{"compound": "Ga2O3 in the amorphous state", "system": "O atom (neighbours Ga at 1.87 Å (which has 5 O), Ga at 1.96 Å (5 O), Ga at 1.97 Å (5 O)), non-defective cell, melt-quench realization 2, spectrum broadened by 1 eV, photon energies calibrated using the experimental ZnO peak", "method": "r2SCAN with half a core hole", "remark": "not checked against measurements; a learned potential made the glass", "σ_peak (O K-edge absorption, 1st of 4 peaks) [Mb]": 1.26, "σ_abs at O K-edge peak 2 of 4 [Mb]": 0.86, "oxygen K-edge X-ray absorption cross section at peak 3 of 4 [Mb]": 0.97, "O K-edge NEXAFS peak height (absolute cross section, 4th of 4 peaks) [Mb]": 0.62}
{"compound": "amorphous HfO2 with 6.7 OH per nm²", "system": "(dimethylamino)trimethylsilane adsorbed, 1.19 nm² cell", "method": "rev-vdW-DF2//r2SCAN+rVV10", "remark": "not checked against measurements; one patch of a glass that a learned potential made", "molecular adsorption energy (negative if bound) [eV]": -0.89}
{"compound": "carbon", "space_group": "No. 227", "system": "intrinsic SF on (111)", "method": "r²SCAN", "fault energy per unit area [mJ/m²]": 296, "unrelaxed fault energy [mJ/m²]": 349}
{"compound": "Re + Pt system (two neutral atoms in free space)", "system": "most stable electronic state found, E = 0 for the dissociated atoms", "method": "scalar-relativistic LDA", "remark": "not checked against measurements; lacks spin-orbit coupling, which matters here", "interaction energy at a separation of 1.8 Å [eV]": 0.242, "interaction energy at a separation of 2 Å [eV]": -3.979, "interaction energy at a separation of 2.2 Å [eV]": -5.051}
{"compound": "w-AlN:Y with Y at 33.3% of cation sites", "system": "(0001) layer biaxially strained by -1%, one Al32Y16N48 quasirandom cell, no configurational averaging", "method": "LDA", "remark": "the same calculation in r2SCAN+rVV10 missed its lab check", "electromechanical coupling factor kt² [%]": 13.6}
{"compound": "EBCHDRu/H2O thermal ALD process for Ru on Ru(0001)", "system": "doses: 10 Pa for 2 s then 100 Pa for 10 s, with 5 s purges, PhEt: ethylbenzene, chd: 1,3-cyclohexadiene", "method": "a mean-field microkinetic model on rev-vdW-DF2 (worse than guessing on published processes)", "remark": "this model missed its lab check; the model has no sink for the precursor's carbon, so any that stays limits growth; no sign that the precursor is stable; rests on which adsorbates are assumed to crowd each other; the precursor may go on decomposing, so the real window may end far lower; the film may be impure", "ALD window upper limit (scan range 50–400 °C) [°C]": 400}
{"compound": "nickel monoaluminide", "space_group": "No. 221", "system": "bound C–vacancy pair, with the vacancy on the Al site,, C next to 5 Ni and 1 Al, host Ni displaced off the lattice sites, including the vacancy's formation, C taken from CH4 with release of H2, removed Al referred to the pure element", "method": "r2SCAN+rVV10 on rescaled r2SCAN geometries", "remark": "not checked against measurements", "solution energy E_sol excluding zero-point energy [eV]": 5.39, "ZPE-corrected solution energy (ZPE from r2SCAN) [eV]": 4.83}
{"compound": "H-decorated O vacancy near the interface of amorphous Al2O3 on amorphous In3GaZn2O8", "system": "a-In3GaZn2O8 side of interface 2, d = 6.7 Å", "method": "r²SCAN", "remark": "one site in one model; the defect moves or rebonds away from this site; a lower structure may be missing; the passivant doesn't stay bonded at the defect; includes a wider rearrangement of the stack; not checked against measurements", "Eb(H) at EF = EV of a-In3GaZn2O8 (vs. free H atom, Eb > 0 means bound) [eV]": 3.97, "binding energy of H relative to a free H atom (positive if bound), Fermi level at midgap of amorphous In3GaZn2O8 [eV]": 3.38, "hydrogen binding energy (positive when bound, relative to the free atom) for EF at the bottom of the conduction band of amorphous In3GaZn2O8 [eV]": 2.79}
{"compound": "bare a-InGaZnO4", "system": "N atom (in H8NSi3; bonded to 3 Si, and to Zn of the surface) of reacted trisilylamine (split into H8NSi3 (on O and Zn) and H (on Ga)), adsorbed at an areal density of 0.86/nm²", "method": "r2SCAN ΔSCF on r2SCAN+rVV10 geometries", "remark": "its lab check passed, but had no case like this; one small patch, and a learned potential made the glass; other products may be lower", "N 1s core-electron binding energy (CEBE) from the adsorbate-free substrate's vacuum level on a scale anchored to one measured line [eV]": 404.62}
{"compound": "initially bare monoclinic ZrO2(-111), after adsorbing 0.8 HBr per nm²", "system": "1.33 nm² cell", "method": "r2SCAN+rVV10", "vacuum-referenced valence-band maximum (VBM) of the slab [eV]": -6.87, "vacuum-aligned CBM energy of the slab [eV]": -2.92}
{"compound": "a-InGaZnO (In:Ga:Zn = 1:3:2)", "system": "In atom (with a share of the trapped electrons; neighbours O at 2.09, 2.17, 2.25 and 2.40 Å; nearest metal Zn at 2.67 Å; 3.27 Å from the defect) at interstitial H (charge -1; as a hydroxyl; nearest metals Ga at 2.4 Å, Zn at 2.6 Å, In at 2.9 Å, Zn at 3.0 Å and Zn at 3.0 Å)", "method": "r2SCAN ΔSCF", "remark": "not checked against measurements; a learned potential made the glass; metals trap two of the electrons, and in HSE06 such forms are almost never as stable as charge +1; includes a lasting rearrangement of the glass; without the cell's charged background, about 0.2 eV higher per unit of positive charge", "In 3d core-level shift (CLS) from the mean In binding energy in the pristine film [eV]": -0.60}
{"compound": "the reaction CH2CH* → CH2* + CH* on Si-terminated tetragonal MoSi2(112)", "method": "rev-vdW-DF2", "remark": "not checked against measurements; the surface itself rearranges", "reaction energy for separately adsorbed reactants and products [eV]": -0.35}